Si: silicon with 1 C and 3 O added, and 1 Si removed, structure f692e9 by r2SCAN meta-GGA => energy from the start -0.64 eV